ωB97M-V//ωB97X-D3(BJ) run on gas-phase ion-pair formation e⁻ + InCl(OEt) → In(OEt)⁺ + Cl⁻ + e⁻ (remark: not checked against measurements) finished: thermodynamic threshold energy at 0 K = 6.64 eV